DFT results

Crystal	Symmetry	Functional	Remark	Result
CrHfSbO6	Pnc2	Boltzmann equation in r2SCAN+U	without scattering by spins	ratio of the best direction's lattice thermal conductivity to the worst's at 300 K by the Boltzmann equation in r2SCAN+U 1.67; lattice thermal conductivity in r2SCAN+U at 300 K in the worst direction 8.70 W/(m K); mean lattice thermal conductivity at 300 K by the Boltzmann equation in r2SCAN+U 12.00 W/(m K)
Mg2VO3	P-3m1	Boltzmann equation in r2SCAN+U	without scattering by spins	ratio of the best direction's lattice thermal conductivity to the worst's at 300 K by the Boltzmann equation in r2SCAN+U 1.38; lattice thermal conductivity in its worst direction at 300 K by the Boltzmann equation in r2SCAN+U 22.47 W/(m K); mean lattice thermal conductivity at 300 K by the Boltzmann equation in r2SCAN+U 28.18 W/(m K); mean lattice thermal conductivity in r2SCAN+U at 300 K in grains of 20 nm 11.8 W/(m K)
ZrWO4	I41/amd	Boltzmann equation in r2SCAN+U	without scattering by spins	ratio of the best direction's lattice thermal conductivity to the worst's at 300 K by the Boltzmann equation in r2SCAN+U 1.02; lattice thermal conductivity in its worst direction at 300 K by the Boltzmann equation in r2SCAN+U 14.37 W/(m K); mean lattice thermal conductivity in r2SCAN+U at 300 K 14.5 W/(m K)
trirutile V2WO6	-	Boltzmann equation in r2SCAN+U	without scattering by spins	ratio of the best direction's lattice thermal conductivity to the worst's at 300 K by the Boltzmann equation in r2SCAN+U 1.41; lattice thermal conductivity in its worst direction at 300 K by the Boltzmann equation in r2SCAN+U 8.16 W/(m K); mean lattice thermal conductivity at 300 K by the Boltzmann equation in r2SCAN+U 10.41 W/(m K)
Fe2Cr3O12	Pbcn	Boltzmann equation in r2SCAN+U	without scattering by spins	ratio of the best direction's lattice thermal conductivity to the worst's at 300 K by the Boltzmann equation in r2SCAN+U 1.40; lattice thermal conductivity in its worst direction at 300 K by the Boltzmann equation in r2SCAN+U 2.85 W/(m K); mean lattice thermal conductivity in r2SCAN+U at 300 K 3.33 W/(m K)
Fe4O3F5	Cmcm	Boltzmann equation in r2SCAN+U	without scattering by spins	ratio of the best direction's lattice thermal conductivity to the worst's at 300 K by the Boltzmann equation in r2SCAN+U 1.41; lattice thermal conductivity in its worst direction at 300 K by the Boltzmann equation in r2SCAN+U 5.86 W/(m K); mean lattice thermal conductivity in r2SCAN+U at 300 K 6.88 W/(m K)
SmBiV2W2O12	P21	Boltzmann equation in r2SCAN+U	without scattering by spins	ratio of the best direction's lattice thermal conductivity to the worst's at 300 K by the Boltzmann equation in r2SCAN+U 1.31; lattice thermal conductivity in its worst direction at 300 K by the Boltzmann equation in r2SCAN+U 2.17 W/(m K); mean lattice thermal conductivity in r2SCAN+U at 300 K 2.55 W/(m K)
Mg3VO4	P2/c	Boltzmann equation in r2SCAN+U	without scattering by spins	ratio of the best direction's lattice thermal conductivity to the worst's at 300 K by the Boltzmann equation in r2SCAN+U 1.32; lattice thermal conductivity in its worst direction at 300 K by the Boltzmann equation in r2SCAN+U 20.84 W/(m K); mean lattice thermal conductivity in r2SCAN+U at 300 K 24.2 W/(m K)